Computed values

At the ωB97M-V//r2SCAN+rVV10 level, the reaction SiMe3(NMe2) → SiMe3* + NMe2* (SiMe3(NMe2) = (dimethylamino)trimethylsilane) on amorphous Ta2O5 with 4.7×10¹⁴ OH/cm² (1.27 nm² of surface per supercell) (remark: not checked against measurements; one patch of a glass that a learned potential made; the slab has a lower form) shows a reaction energy (from the separated reactants to the adsorbed products) of -1.39 eV.
At the HSE06 ΔSCF level, an O atom (bonded to 3 Al at 1.79 to 1.96 Å; 4.6 Å into the amorphous Al2O3 from the interface) in a stack of (100)-oriented orthorhombic HfO2 on amorphous Al2O3 (remark: atoms' shifts narrowly missed their lab check; one small model of the interface; the band offset between the layers probably has the wrong sign) shows a core-level O 1s binding-energy shift (relative to the mean line inside the orthorhombic HfO2) of 0.59 eV.